| Compound | System | Theory | Remark | Result |
|---|---|---|---|---|
| WSSe/WSSe bilayer whose lower layer has its S side up and upper layer its S side down (Se-W-S then S-W-Se from the bottom), sliding from AbA BcB to AbA CaC | at 8 GPa vertical pressure, sites listed from the bottom up, capitals for anions | HSE06-D3(BJ) on r²SCAN+rVV10 geometries | not checked against measurements | change in the electrostatic potential step (vacuum above minus below) 301.6 mV; switchable 2D polarization (half the magnitude of the change in the vertical dipole per area) 1.335 pC/m |
| a bilayer of α-In2Se3-type In2S3 (fourfold side down) on α-In2Se3-type In2S3 (fourfold side up) sliding from AcBbA BcCaB to AcBbA CaAbC stacking | under a vertical pressure of 4 GPa, sites lettered from the bottom, anions in capitals | HSE06-D3(BJ) on r²SCAN+rVV10 geometries | not checked against measurements; a layer's own planes slip at some shifts, so it may keep its form only by symmetry | change in the electrostatic potential step (vacuum above minus below) -87.7 mV; switchable 2D polarization (half the magnitude of the change in the vertical dipole per area) 0.388 pC/m |
| parallel GaS bilayer along the AbbA BccB → AbbA CaaC sliding path | biaxial strain of +4%, stacking sequence read from the bottom up, capital letters denote anions | HSE06-D3(BJ) on r²SCAN+rVV10 geometries | not checked against measurements | change in the electrostatic potential step (vacuum above minus below) -16.8 mV; switchable 2D polarization (half the magnitude of the change in the vertical dipole per area) 0.074 pC/m |
| a bilayer of H-MoSTe (S-Mo-Te from the bottom) sliding from AbA BcB to AbA CaC stacking | sites lettered from the bottom, anions in capitals | r²SCAN+rVV10 | not checked against measurements; rough, as the gap is nearly or fully closed | change in the electrostatic potential step (vacuum above minus below) 18.3 mV; switchable 2D polarization (half the magnitude of the change in the vertical dipole per area) 0.081 pC/m; interlayer binding energy (in AbA BcB stacking) 23.25 meV/Å²; sliding barrier (out of AbA BcB stacking) 23.42 meV per unit cell; sliding barrier per area (out of AbA BcB stacking) 2.410 meV/Å²; sliding barrier (out of AbA CaC stacking) 9.55 meV per unit cell |